First-principles data

At the PET-OMAD-S (machine-learned potential) level, ScHf2VC4 (P2/m) shows an atomic volume of 11.2 Å³ per atom. At the PBEsol level, Ta6O (C2/m) (at 3 GPa) shows an atomic volume of 15.9 Å³ per atom.